Relaxed structures from a DFT study of Ge substituting for Cu at the (211) twin boundary in θ-CuAl2

They can include metastable forms and reference structures, such as a clean host or a free molecule. Learned potentials proposed many of the starting structures, and made any amorphous part.

A periodic cell (Al96Cu47Ge), relaxed in r2SCAN with the first 24 atoms held:
144
Lattice="6.8402 -4.8015 0 1.689 9.603 0 0 0 28.1067" pbc="T T T"
Cu 1.464 2.077 0.713
Cu 2.308 6.878 0.713
Al 4.456 -0.753 1.02
Al 5.3 4.048 1.02
Al 5.98 -3.622 1.318
Al 6.825 1.18 1.318
Al 1.536 -0.371 1.495
Al 2.381 4.43 1.495
Al 3.8 1.877 1.702
Al 4.644 6.678 1.702
Cu 6.787 -1.255 1.821
Cu 7.631 3.546 1.821
Cu 1.587 2.341 26.371
Cu 2.431 7.142 26.371
Al 5.429 0.671 26.752
Al 6.273 5.473 26.752
Al 0.71 0.084 27.033
Al 1.554 4.885 27.033
Al 2.979 -1.721 27.088
Al 3.823 3.08 27.088
Al 6.177 -1.979 27.387
Al 7.022 2.823 27.387
Cu 3.087 0.707 27.653
Cu 3.932 5.509 27.653
Cu 5.324 0.291 3.056
Cu 6.168 5.094 3.055
Al 1.453 2.051 3.262
Al 2.296 6.852 3.262
Al 5.309 -2.193 3.706
Al 3.003 -0.576 3.673
Al 6.152 2.608 3.704
Al 3.849 4.224 3.672
Al 7.634 -0.09 4.001
Al 8.476 4.711 4.005
Cu 3.802 1.753 4.234
Cu 4.646 6.556 4.234
Cu 2.291 3.211 5.395
Cu 3.134 8.013 5.398
Al 5.295 0.22 5.607
Al 6.138 5.025 5.606
Al 6.797 -2.437 5.929
Al 7.639 2.365 5.926
Al 2.301 0.745 6.047
Al 3.15 5.545 6.046
Al 3.8 -1.9 6.345
Al 4.649 2.905 6.34
Cu 7.642 -0.108 6.55
Cu 8.479 4.689 6.555
Cu 5.291 -3.44 7.728
Cu 6.139 1.365 7.717
Al 2.291 3.155 7.95
Al 3.128 7.948 7.951
Al 6.124 -1.109 8.333
Al 3.793 0.509 8.269
Al 6.97 3.686 8.348
Al 4.633 5.309 8.273
Al 0.805 1.025 8.667
Al 1.643 5.819 8.687
Cu 3.784 -1.962 8.896
Cu 4.635 2.843 8.888
Cu 2.286 -0.517 10.086
Cu 3.146 4.297 10.097
Al 5.275 -3.483 10.253
Al 6.14 1.331 10.255
Al 0.797 3.433 10.523
Al 1.644 8.217 10.541
Al 3.132 1.82 10.671
Al 4.017 6.612 10.727
Al 4.63 -0.755 10.999
Al 5.475 4.005 11.024
Cu 0.789 0.957 11.207
Cu 1.635 5.735 11.252
Cu 6.094 -2.296 12.277
Cu 6.978 2.481 12.347
Al 2.287 -0.56 12.656
Al 3.094 4.13 12.681
Al 4.657 1.696 12.882
Al 7.768 4.836 12.867
Al 6.986 -0.089 12.952
Al 5.545 6.552 13.026
Al 2.527 6.816 13.234
Al 1.501 2.007 13.315
Cu 4.617 -0.688 13.582
Cu 5.433 4.086 13.598
Cu 6.25 -2.084 14.737
Ge 7.049 2.655 14.773
Al 3.254 0.777 15.043
Al 4.102 5.567 15.09
Al 2.67 8.457 15.301
Al 1.714 3.653 15.376
Al 7.059 5.239 15.534
Al 6.129 0.273 15.578
Al 3.918 -1.853 15.751
Al 4.645 2.917 15.797
Cu 0.932 1.272 15.878
Cu 1.773 6.1 15.937
Cu 2.4 -0.264 17.114
Cu 3.219 4.542 17.143
Al 6.262 -2.045 17.329
Al 7.126 2.801 17.487
Al 5.565 5.383 17.715
Al 4.707 0.599 17.756
Al 2.38 2.219 17.78
Al 3.23 7.034 17.786
Al 0.095 0.127 18.072
Al 0.895 4.903 18.088
Cu 3.902 -1.746 18.29
Cu 4.745 3.064 18.309
Cu 5.411 -3.199 19.467
Cu 6.238 1.596 19.513
Al 2.407 -0.211 19.678
Al 3.247 4.601 19.689
Al 0.91 2.454 20.005
Al 1.754 7.25 20.025
Al 5.395 -0.738 20.121
Al 6.239 4.079 20.129
Al 3.892 1.906 20.429
Al 4.747 6.716 20.419
Cu 0.065 0.13 20.632
Cu 0.905 4.923 20.644
Cu 2.408 3.452 21.805
Cu 3.254 8.258 21.801
Al 5.412 -3.129 22.027
Al 6.258 1.672 22.046
Al 3.911 -0.492 22.359
Al 1.577 1.129 22.417
Al 4.752 4.31 22.362
Al 2.424 5.928 22.419
Al 6.9 -1.002 22.77
Al 7.748 3.808 22.765
Cu 3.912 1.978 22.975
Cu 4.759 6.78 22.967
Cu 5.4 0.535 24.175
Cu 6.247 5.339 24.172
Al 2.415 3.503 24.333
Al 3.26 8.303 24.331
Al 6.897 -3.391 24.61
Al 7.74 1.411 24.608
Al 4.527 -1.791 24.818
Al 5.373 3.012 24.821
Al 3.067 0.802 25.092
Al 3.916 5.608 25.093
Cu 6.907 -0.908 25.317
Cu 7.752 3.893 25.314

A periodic cell (Al96Cu47Ge), relaxed in r2SCAN with the first 24 atoms held:
144
Lattice="6.8402 -4.8015 0 1.689 9.603 0 0 0 28.1067" pbc="T T T"
Cu 1.464 2.077 0.713
Cu 2.308 6.878 0.713
Al 4.456 -0.753 1.02
Al 5.3 4.048 1.02
Al 5.98 -3.622 1.318
Al 6.825 1.18 1.318
Al 1.536 -0.371 1.495
Al 2.381 4.43 1.495
Al 3.8 1.877 1.702
Al 4.644 6.678 1.702
Cu 6.787 -1.255 1.821
Cu 7.631 3.546 1.821
Cu 1.587 2.341 26.371
Cu 2.431 7.142 26.371
Al 5.429 0.671 26.752
Al 6.273 5.473 26.752
Al 0.71 0.084 27.033
Al 1.554 4.885 27.033
Al 2.979 -1.721 27.088
Al 3.823 3.08 27.088
Al 6.177 -1.979 27.387
Al 7.022 2.823 27.387
Cu 3.087 0.707 27.653
Cu 3.932 5.509 27.653
Cu 5.318 0.282 3.052
Cu 6.163 5.085 3.055
Al 1.442 2.034 3.255
Al 2.288 6.835 3.257
Al 5.299 -2.202 3.705
Al 2.993 -0.598 3.674
Al 6.141 2.598 3.702
Al 3.84 4.206 3.672
Al 7.623 -0.108 4
Al 8.468 4.695 4.006
Cu 3.787 1.731 4.231
Cu 4.635 6.538 4.234
Cu 2.27 3.182 5.385
Cu 3.114 7.985 5.393
Al 5.275 0.181 5.593
Al 6.12 4.999 5.603
Al 6.773 -2.474 5.931
Al 7.623 2.327 5.925
Al 2.274 0.715 6.04
Al 3.123 5.518 6.036
Al 4.629 2.872 6.32
Al 3.777 -1.932 6.35
Cu 7.615 -0.151 6.545
Cu 8.455 4.654 6.554
Cu 5.264 -3.481 7.731
Cu 6.11 1.312 7.705
Al 2.241 3.091 7.931
Al 3.102 7.902 7.944
Al 6.1 -1.159 8.338
Al 3.757 0.44 8.254
Al 6.945 3.638 8.328
Al 4.599 5.269 8.256
Al 0.763 0.961 8.691
Al 1.614 5.781 8.672
Cu 4.584 2.779 8.836
Cu 3.755 -2.01 8.904
Cu 2.248 -0.589 10.103
Cu 3.095 4.241 10.054
Al 6.094 1.265 10.241
Al 5.256 -3.519 10.279
Al 0.735 3.359 10.543
Al 3.063 1.77 10.617
Al 1.589 8.165 10.557
Al 3.976 6.539 10.753
Al 5.472 3.95 10.861
Al 4.611 -0.848 11.021
Cu 1.586 5.696 11.233
Cu 0.754 0.875 11.252
Cu 6.069 -2.412 12.364
Cu 6.894 2.436 12.35
Al 2.929 4.021 12.559
Al 2.253 -0.664 12.686
Al 4.588 1.537 12.757
Al 6.934 -0.123 12.935
Al 7.87 4.691 13.026
Al 5.487 6.578 13.024
Al 2.338 6.732 13.346
Al 1.478 1.925 13.384
Cu 4.603 -0.731 13.613
Ge 5.31 4.021 13.555
Cu 6.324 -1.968 14.805
Cu 7.131 2.925 14.809
Al 3.338 0.826 15.076
Al 4.098 5.711 15.175
Al 1.818 3.732 15.323
Al 2.683 8.514 15.318
Al 6.241 0.486 15.534
Al 7.232 5.317 15.688
Al 3.99 -1.813 15.792
Cu 1.051 1.381 15.929
Al 4.772 2.954 15.877
Cu 1.78 6.175 15.908
Cu 2.459 -0.21 17.132
Cu 3.263 4.598 17.148
Al 6.327 -1.951 17.363
Al 7.148 2.87 17.362
Al 4.773 0.64 17.756
Al 2.446 2.286 17.809
Al 5.582 5.448 17.751
Al 3.283 7.09 17.776
Al 0.157 0.179 18.097
Al 0.953 4.992 18.077
Cu 3.954 -1.686 18.317
Cu 4.783 3.125 18.347
Cu 5.452 -3.144 19.486
Cu 6.296 1.666 19.491
Al 2.456 -0.163 19.694
Al 3.279 4.649 19.702
Al 0.942 2.503 20.019
Al 1.796 7.298 20.004
Al 5.44 -0.677 20.134
Al 6.282 4.129 20.143
Al 3.934 1.965 20.435
Al 4.784 6.762 20.425
Cu 0.102 0.169 20.632
Cu 0.941 4.976 20.638
Cu 2.432 3.498 21.816
Cu 3.283 8.294 21.805
Al 5.443 -3.094 22.04
Al 6.285 1.71 22.045
Al 3.937 -0.463 22.364
Al 1.6 1.166 22.423
Al 4.775 4.341 22.37
Al 2.445 5.971 22.423
Al 6.923 -0.962 22.766
Al 7.774 3.841 22.765
Cu 3.934 2.008 22.972
Cu 4.782 6.81 22.972
Cu 5.414 0.558 24.179
Cu 6.261 5.36 24.177
Al 2.429 3.521 24.343
Al 3.272 8.32 24.338
Al 6.908 -3.381 24.608
Al 7.748 1.422 24.608
Al 4.539 -1.771 24.827
Al 5.382 3.03 24.827
Al 3.082 0.823 25.089
Al 3.928 5.624 25.09
Cu 6.914 -0.9 25.316
Cu 7.759 3.902 25.316

A periodic cell (Al96Cu47Ge), relaxed in r2SCAN with the first 24 atoms held:
144
Lattice="6.8402 -4.8015 0 1.689 9.603 0 0 0 28.1067" pbc="T T T"
Cu 1.464 2.077 0.713
Cu 2.308 6.878 0.713
Al 4.456 -0.753 1.02
Al 5.3 4.048 1.02
Al 5.98 -3.622 1.318
Al 6.825 1.18 1.318
Al 1.536 -0.371 1.495
Al 2.381 4.43 1.495
Al 3.8 1.877 1.702
Al 4.644 6.678 1.702
Cu 6.787 -1.255 1.821
Cu 7.631 3.546 1.821
Cu 1.587 2.341 26.371
Cu 2.431 7.142 26.371
Al 5.429 0.671 26.752
Al 6.273 5.473 26.752
Al 0.71 0.084 27.033
Al 1.554 4.885 27.033
Al 2.979 -1.721 27.088
Al 3.823 3.08 27.088
Al 6.177 -1.979 27.387
Al 7.022 2.823 27.387
Cu 3.087 0.707 27.653
Cu 3.932 5.509 27.653
Cu 5.325 0.295 3.056
Cu 6.17 5.097 3.055
Al 1.454 2.055 3.263
Al 2.299 6.857 3.264
Al 5.313 -2.191 3.709
Al 3.006 -0.57 3.674
Al 6.153 2.614 3.705
Al 3.849 4.232 3.675
Al 7.638 -0.089 3.999
Al 8.479 4.716 4.004
Cu 3.803 1.762 4.233
Cu 4.649 6.563 4.235
Cu 2.294 3.218 5.4
Cu 3.139 8.024 5.399
Al 5.298 0.228 5.599
Al 6.143 5.035 5.609
Al 6.801 -2.425 5.932
Al 7.647 2.38 5.925
Al 2.305 0.754 6.048
Al 3.154 5.556 6.045
Al 3.806 -1.889 6.346
Al 4.648 2.921 6.339
Cu 7.646 -0.095 6.551
Cu 8.485 4.702 6.561
Cu 5.299 -3.423 7.73
Cu 6.138 1.381 7.696
Al 3.152 7.968 7.946
Al 2.286 3.173 7.957
Al 6.132 -1.102 8.332
Al 3.793 0.525 8.267
Al 6.959 3.706 8.345
Al 4.626 5.335 8.273
Al 0.817 1.037 8.682
Al 1.645 5.858 8.691
Cu 3.794 -1.944 8.902
Cu 4.636 2.86 8.9
Cu 2.325 -0.486 10.11
Cu 3.112 4.314 10.087
Al 6.093 1.262 10.18
Al 5.314 -3.446 10.262
Al 1.687 8.292 10.482
Al 0.788 3.447 10.553
Al 3.175 1.841 10.727
Al 4.003 6.647 10.747
Al 4.64 -0.774 11.049
Al 5.428 4.15 10.961
Cu 0.805 0.945 11.264
Cu 1.621 5.766 11.284
Cu 6.123 -2.304 12.316
Ge 6.935 2.531 12.341
Al 2.294 -0.615 12.701
Al 3.128 4.152 12.664
Al 5.569 6.553 13.039
Al 7.141 -0.197 13.119
Al 4.573 1.721 13.068
Al 7.922 4.881 13.128
Al 1.562 2.017 13.35
Al 2.528 6.772 13.357
Cu 4.656 -0.674 13.617
Cu 5.433 4.128 13.612
Cu 6.193 -2.161 14.778
Cu 7.08 2.752 14.791
Al 3.225 0.747 15.129
Al 4.121 5.561 15.144
Al 2.545 8.411 15.411
Al 1.655 3.583 15.476
Al 6.133 0.368 15.556
Al 6.977 5.155 15.63
Al 3.897 -1.859 15.779
Al 4.729 2.923 15.775
Cu 1.742 6.033 15.844
Cu 0.89 1.232 15.916
Cu 2.354 -0.306 17.145
Cu 3.198 4.501 17.134
Al 6.233 -2.06 17.345
Al 7.08 2.729 17.34
Al 4.688 0.567 17.746
Al 2.373 2.174 17.806
Al 5.503 5.371 17.784
Al 3.206 6.98 17.776
Al 0.045 0.068 18.097
Al 0.891 4.883 18.08
Cu 3.885 -1.758 18.314
Cu 4.727 3.035 18.312
Cu 5.393 -3.219 19.48
Cu 6.24 1.581 19.479
Al 2.39 -0.221 19.691
Al 3.231 4.576 19.682
Al 0.889 2.434 20.016
Al 1.738 7.236 20.003
Al 5.386 -0.75 20.127
Al 6.227 4.046 20.133
Al 3.887 1.894 20.428
Al 4.728 6.695 20.427
Cu 0.045 0.107 20.641
Cu 0.895 4.91 20.636
Cu 2.398 3.441 21.804
Cu 3.239 8.24 21.801
Al 5.402 -3.139 22.031
Al 6.249 1.66 22.03
Al 3.899 -0.501 22.365
Al 1.569 1.114 22.417
Al 4.744 4.301 22.367
Al 2.411 5.915 22.419
Al 6.892 -1.008 22.768
Al 7.734 3.792 22.768
Cu 3.907 1.97 22.971
Cu 4.75 6.77 22.969
Cu 5.397 0.531 24.175
Cu 6.241 5.333 24.175
Al 2.412 3.5 24.331
Al 3.257 8.301 24.329
Al 6.893 -3.394 24.611
Al 7.735 1.407 24.614
Al 4.523 -1.796 24.818
Al 5.369 3.005 24.82
Al 3.067 0.799 25.095
Al 3.912 5.602 25.094
Cu 6.904 -0.912 25.314
Cu 7.75 3.89 25.314

A periodic cell (Al96Cu47Ge), relaxed in r2SCAN with the first 24 atoms held:
144
Lattice="6.8402 -4.8015 0 1.689 9.603 0 0 0 28.1067" pbc="T T T"
Cu 1.464 2.077 0.713
Cu 2.308 6.878 0.713
Al 4.456 -0.753 1.02
Al 5.3 4.048 1.02
Al 5.98 -3.622 1.318
Al 6.825 1.18 1.318
Al 1.536 -0.371 1.495
Al 2.381 4.43 1.495
Al 3.8 1.877 1.702
Al 4.644 6.678 1.702
Cu 6.787 -1.255 1.821
Cu 7.631 3.546 1.821
Cu 1.587 2.341 26.371
Cu 2.431 7.142 26.371
Al 5.429 0.671 26.752
Al 6.273 5.473 26.752
Al 0.71 0.084 27.033
Al 1.554 4.885 27.033
Al 2.979 -1.721 27.088
Al 3.823 3.08 27.088
Al 6.177 -1.979 27.387
Al 7.022 2.823 27.387
Cu 3.087 0.707 27.653
Cu 3.932 5.509 27.653
Cu 5.325 0.284 3.055
Cu 6.17 5.085 3.055
Al 1.45 2.039 3.259
Al 2.295 6.84 3.259
Al 5.309 -2.202 3.707
Al 3.002 -0.593 3.671
Al 6.153 2.6 3.706
Al 3.847 4.21 3.672
Al 7.634 -0.105 4.005
Al 8.48 4.699 4.004
Cu 3.8 1.736 4.235
Cu 4.646 6.539 4.234
Cu 2.289 3.188 5.395
Cu 3.135 7.99 5.393
Al 5.293 0.194 5.602
Al 6.139 4.998 5.604
Al 6.794 -2.467 5.926
Al 7.639 2.335 5.925
Al 2.3 0.719 6.048
Al 3.147 5.522 6.045
Al 3.804 -1.925 6.342
Al 4.65 2.876 6.339
Cu 7.636 -0.143 6.553
Cu 8.481 4.659 6.551
Cu 5.296 -3.474 7.721
Cu 6.139 1.325 7.723
Al 2.281 3.101 7.943
Al 3.136 7.911 7.944
Al 6.125 -1.153 8.344
Al 3.79 0.458 8.272
Al 6.969 3.656 8.341
Al 4.639 5.27 8.267
Al 0.8 0.966 8.68
Al 1.65 5.78 8.669
Cu 3.788 -2.005 8.891
Cu 4.629 2.794 8.88
Cu 2.298 -0.57 10.098
Cu 3.142 4.242 10.067
Al 5.293 -3.523 10.257
Al 6.12 1.266 10.253
Al 0.804 3.356 10.53
Al 1.648 8.161 10.528
Al 3.161 1.764 10.702
Al 4.003 6.559 10.716
Al 4.636 -0.848 11.017
Al 5.489 3.977 10.99
Cu 0.794 0.872 11.231
Cu 1.63 5.679 11.209
Cu 6.139 -2.393 12.335
Cu 6.957 2.431 12.292
Al 3.151 4.162 12.623
Al 2.259 -0.7 12.691
Al 6.957 -0.101 12.909
Al 4.718 1.7 12.934
Al 7.826 4.664 12.926
Al 5.559 6.496 12.959
Al 1.622 1.998 13.226
Al 2.336 6.73 13.302
Cu 4.613 -0.739 13.554
Cu 5.438 4.07 13.561
Cu 7.114 2.769 14.748
Cu 6.268 -1.988 14.777
Al 3.32 0.742 15.013
Al 4.1 5.595 15.042
Al 1.851 3.757 15.206
Al 2.631 8.408 15.294
Al 6.223 0.418 15.536
Al 6.917 5.171 15.462
Al 4.737 2.934 15.729
Al 3.908 -1.86 15.755
Ge 0.879 1.357 15.928
Cu 1.781 6.119 15.898
Cu 2.375 -0.216 17.104
Cu 3.24 4.562 17.102
Al 7.093 2.793 17.3
Al 6.191 -1.894 17.425
Al 4.703 0.64 17.712
Al 5.568 5.444 17.723
Al 3.231 7.066 17.768
Al 2.423 2.303 17.853
Al 0.941 4.956 18.073
Al 6.85 -4.728 18.165
Cu 3.874 -1.697 18.311
Cu 4.769 3.108 18.283
Cu 5.396 -3.156 19.493
Cu 6.26 1.641 19.462
Al 2.393 -0.154 19.68
Al 3.261 4.629 19.679
Al 0.89 2.486 20.02
Al 1.758 7.288 20.006
Al 5.385 -0.681 20.125
Al 6.238 4.106 20.125
Al 3.914 1.948 20.42
Al 4.735 6.754 20.422
Cu 0.911 4.963 20.627
Cu 0.053 0.161 20.665
Cu 2.411 3.485 21.797
Cu 3.254 8.285 21.807
Al 5.41 -3.098 22.046
Al 6.256 1.697 22.024
Al 3.911 -0.472 22.365
Al 1.582 1.156 22.422
Al 4.756 4.331 22.363
Al 2.424 5.957 22.416
Al 6.903 -0.97 22.761
Al 7.744 3.822 22.772
Cu 3.916 1.999 22.965
Cu 4.757 6.798 22.971
Cu 5.403 0.553 24.173
Cu 6.246 5.353 24.179
Al 2.415 3.513 24.332
Al 3.259 8.315 24.337
Al 6.897 -3.383 24.612
Al 7.74 1.418 24.609
Al 4.529 -1.777 24.817
Al 5.373 3.023 24.819
Al 3.074 0.817 25.089
Al 3.916 5.616 25.091
Cu 6.908 -0.901 25.314
Cu 7.752 3.898 25.315

A periodic cell (Al96Cu47Ge), relaxed in r2SCAN with the first 24 atoms held:
144
Lattice="6.8402 -4.8015 0 1.689 9.603 0 0 0 28.1067" pbc="T T T"
Cu 1.464 2.077 0.713
Cu 2.308 6.878 0.713
Al 4.456 -0.753 1.02
Al 5.3 4.048 1.02
Al 5.98 -3.622 1.318
Al 6.825 1.18 1.318
Al 1.536 -0.371 1.495
Al 2.381 4.43 1.495
Al 3.8 1.877 1.702
Al 4.644 6.678 1.702
Cu 6.787 -1.255 1.821
Cu 7.631 3.546 1.821
Cu 1.587 2.341 26.371
Cu 2.431 7.142 26.371
Al 5.429 0.671 26.752
Al 6.273 5.473 26.752
Al 0.71 0.084 27.033
Al 1.554 4.885 27.033
Al 2.979 -1.721 27.088
Al 3.823 3.08 27.088
Al 6.177 -1.979 27.387
Al 7.022 2.823 27.387
Cu 3.087 0.707 27.653
Cu 3.932 5.509 27.653
Cu 5.325 0.292 3.056
Cu 6.166 5.096 3.05
Al 1.454 2.055 3.264
Al 2.296 6.852 3.26
Al 5.308 -2.192 3.704
Al 3.005 -0.574 3.672
Al 6.151 2.611 3.703
Al 3.849 4.23 3.675
Al 7.633 -0.092 4.006
Al 8.477 4.713 3.99
Cu 3.803 1.759 4.235
Cu 4.646 6.561 4.233
Cu 2.295 3.22 5.401
Cu 3.13 8.013 5.393
Al 5.3 0.231 5.609
Al 6.134 5.032 5.599
Al 6.794 -2.422 5.916
Al 7.64 2.369 5.922
Al 2.309 0.746 6.032
Al 3.158 5.551 6.053
Al 3.794 -1.877 6.34
Al 4.654 2.914 6.339
Cu 8.468 4.695 6.526
Cu 7.647 -0.101 6.564
Cu 5.284 -3.417 7.716
Cu 6.149 1.381 7.726
Al 2.325 3.183 7.962
Al 3.115 7.976 7.962
Al 6.092 -1.092 8.322
Al 3.777 0.547 8.281
Al 6.98 3.721 8.339
Al 4.629 5.339 8.293
Al 0.815 1.067 8.542
Al 1.667 5.823 8.688
Cu 3.76 -1.92 8.884
Cu 4.664 2.872 8.894
Cu 2.296 -0.49 10.137
Cu 3.16 4.291 10.131
Al 5.177 -3.435 10.232
Al 6.152 1.339 10.271
Al 0.777 3.555 10.493
Al 1.616 8.133 10.527
Al 3.312 1.855 10.762
Al 4.028 6.637 10.793
Al 4.651 -0.752 11.04
Al 5.506 4.035 11.057
Ge 0.797 0.963 11.221
Cu 1.666 5.743 11.287
Cu 6.152 -2.3 12.301
Cu 6.967 2.491 12.342
Al 3.121 4.144 12.716
Al 2.346 -0.739 12.803
Al 7.033 -0.07 13.015
Al 5.633 6.507 13.046
Al 4.737 1.729 13.084
Al 7.87 4.681 13.13
Al 1.59 1.998 13.446
Al 2.356 6.797 13.375
Cu 4.661 -0.697 13.632
Cu 5.451 4.102 13.626
Cu 6.238 -2.137 14.764
Cu 7.058 2.714 14.809
Al 3.285 0.743 15.136
Al 4.088 5.573 15.096
Al 2.539 8.416 15.446
Al 1.675 3.644 15.466
Al 6.155 0.365 15.569
Al 6.991 5.165 15.623
Al 3.901 -1.882 15.771
Al 4.733 2.941 15.787
Cu 0.928 1.249 15.905
Cu 1.752 6.067 15.912
Cu 2.373 -0.291 17.147
Cu 3.221 4.524 17.144
Al 6.243 -2.06 17.335
Al 7.086 2.759 17.357
Al 4.7 0.579 17.754
Al 2.391 2.196 17.801
Al 5.527 5.385 17.777
Al 3.229 6.998 17.806
Al 0.064 0.088 18.1
Al 0.902 4.887 18.091
Cu 3.9 -1.747 18.315
Cu 4.736 3.052 18.324
Cu 5.409 -3.204 19.485
Cu 6.25 1.593 19.481
Al 2.402 -0.215 19.694
Al 3.245 4.593 19.694
Al 0.903 2.447 20.015
Al 1.746 7.249 20.018
Al 5.391 -0.737 20.133
Al 6.24 4.062 20.134
Al 3.893 1.904 20.429
Al 4.741 6.71 20.431
Cu 0.059 0.121 20.645
Cu 0.902 4.92 20.641
Cu 2.404 3.45 21.808
Cu 3.249 8.252 21.809
Al 5.411 -3.132 22.037
Al 6.254 1.67 22.032
Al 3.907 -0.493 22.368
Al 1.574 1.124 22.424
Al 4.751 4.309 22.367
Al 2.42 5.926 22.423
Al 6.897 -1.001 22.769
Al 7.742 3.801 22.771
Cu 3.913 1.978 22.972
Cu 4.757 6.779 22.973
Cu 5.4 0.536 24.177
Cu 6.245 5.337 24.177
Al 2.416 3.503 24.334
Al 3.26 8.305 24.335
Al 6.893 -3.392 24.614
Al 7.739 1.41 24.612
Al 4.527 -1.792 24.822
Al 5.372 3.01 24.822
Al 3.07 0.804 25.094
Al 3.915 5.607 25.094
Cu 6.907 -0.909 25.315
Cu 7.751 3.892 25.316

A periodic cell (Al96Cu47Ge), relaxed in r2SCAN with the first 24 atoms held:
144
Lattice="6.8402 -4.8015 0 1.689 9.603 0 0 0 28.1067" pbc="T T T"
Cu 1.464 2.077 0.713
Cu 2.308 6.878 0.713
Al 4.456 -0.753 1.02
Al 5.3 4.048 1.02
Al 5.98 -3.622 1.318
Al 6.825 1.18 1.318
Al 1.536 -0.371 1.495
Al 2.381 4.43 1.495
Al 3.8 1.877 1.702
Al 4.644 6.678 1.702
Cu 6.787 -1.255 1.821
Cu 7.631 3.546 1.821
Cu 1.587 2.341 26.371
Cu 2.431 7.142 26.371
Al 5.429 0.671 26.752
Al 6.273 5.473 26.752
Al 0.71 0.084 27.033
Al 1.554 4.885 27.033
Al 2.979 -1.721 27.088
Al 3.823 3.08 27.088
Al 6.177 -1.979 27.387
Al 7.022 2.823 27.387
Cu 3.087 0.707 27.653
Cu 3.932 5.509 27.653
Cu 5.323 0.287 3.054
Cu 6.168 5.089 3.054
Al 1.45 2.042 3.26
Al 2.293 6.843 3.259
Al 5.306 -2.198 3.702
Al 3 -0.586 3.672
Al 6.149 2.604 3.701
Al 3.845 4.214 3.672
Al 7.633 -0.101 4.001
Al 8.476 4.7 4.002
Cu 3.799 1.743 4.232
Cu 4.643 6.544 4.232
Cu 2.287 3.196 5.393
Cu 3.131 7.997 5.392
Al 5.291 0.203 5.601
Al 6.133 5.003 5.601
Al 6.793 -2.457 5.921
Al 7.635 2.344 5.92
Al 2.299 0.728 6.044
Al 3.143 5.53 6.046
Al 3.8 -1.916 6.336
Al 4.642 2.886 6.338
Cu 7.633 -0.131 6.547
Cu 8.476 4.667 6.55
Cu 5.289 -3.466 7.713
Cu 6.134 1.338 7.716
Al 2.28 3.117 7.941
Al 3.124 7.913 7.939
Al 6.119 -1.139 8.329
Al 3.788 0.474 8.266
Al 6.961 3.661 8.337
Al 4.63 5.277 8.272
Al 0.798 0.982 8.668
Al 1.641 5.784 8.676
Cu 3.782 -1.994 8.876
Cu 4.621 2.808 8.88
Cu 2.29 -0.56 10.075
Cu 3.131 4.249 10.086
Al 5.274 -3.523 10.242
Al 6.119 1.287 10.246
Al 0.795 3.373 10.513
Al 1.639 8.168 10.523
Al 3.141 1.773 10.699
Al 3.999 6.575 10.716
Al 4.623 -0.823 11.001
Al 5.46 3.98 11.002
Cu 0.783 0.879 11.209
Cu 1.63 5.695 11.229
Cu 6.12 -2.363 12.275
Cu 6.941 2.439 12.299
Al 2.26 -0.709 12.657
Al 3.083 4.102 12.668
Al 6.943 -0.103 12.895
Al 4.692 1.688 12.931
Al 7.817 4.698 12.926
Al 5.588 6.505 12.932
Al 1.508 1.923 13.285
Al 2.333 6.768 13.31
Cu 4.594 -0.72 13.566
Cu 5.439 4.069 13.554
Cu 6.222 -2.073 14.728
Cu 7.13 2.785 14.741
Al 4.101 5.566 14.942
Al 3.261 0.778 15.032
Al 1.705 3.66 15.22
Al 2.599 8.464 15.327
Al 6.199 0.388 15.499
Al 7.02 5.202 15.501
Al 3.888 -1.882 15.727
Al 4.815 2.875 15.689
Cu 0.947 1.315 15.849
Cu 1.767 6.107 15.884
Cu 2.405 -0.246 17.081
Ge 3.215 4.598 17.16
Al 6.263 -2.012 17.28
Al 7.117 2.823 17.32
Al 4.726 0.64 17.695
Al 5.68 5.463 17.74
Al 2.361 2.155 17.779
Al 3.216 7.17 17.828
Al 0.085 0.149 18.06
Al 7.623 0.142 18.114
Cu 3.919 -1.702 18.277
Cu 4.747 3.118 18.276
Cu 5.455 -3.133 19.479
Cu 6.24 1.668 19.488
Al 2.423 -0.174 19.675
Al 3.288 4.663 19.834
Al 0.932 2.507 20.005
Al 1.735 7.292 20.027
Al 5.4 -0.677 20.12
Al 6.239 4.13 20.13
Al 3.89 1.956 20.41
Al 4.788 6.78 20.414
Cu 0.078 0.165 20.631
Cu 0.911 4.969 20.642
Cu 2.4 3.476 21.834
Cu 3.265 8.287 21.797
Al 5.427 -3.1 22.038
Al 6.254 1.706 22.037
Al 3.923 -0.471 22.362
Al 1.584 1.151 22.423
Al 4.765 4.325 22.378
Al 2.424 5.963 22.434
Al 6.903 -0.972 22.772
Al 7.753 3.828 22.762
Cu 3.916 1.992 22.974
Cu 4.768 6.803 22.967
Cu 5.405 0.55 24.18
Cu 6.25 5.353 24.174
Al 2.421 3.514 24.348
Al 3.261 8.313 24.333
Al 6.895 -3.384 24.614
Al 7.739 1.418 24.614
Al 4.532 -1.777 24.821
Al 5.376 3.022 24.82
Al 3.075 0.812 25.094
Al 3.921 5.621 25.09
Cu 6.907 -0.903 25.32
Cu 7.753 3.897 25.314
